Computed values

CoCuSn6 [#148] / rev-vdW-DF2 / density of states N(E) averaged over approximately EF ± 0.2 eV: 0.566 states/eV per atom